Simulation summary

According to PBE, Al3Cu (space group Pm-3m) has an elastic Debye temperature θD of 416.6 K. According to PBE+D3(BJ), ClNZn2 (space group P3m1) (under biaxial strain of -1% in the (0001) plane) has a strain along the (0001) plane normal of 0.488 %.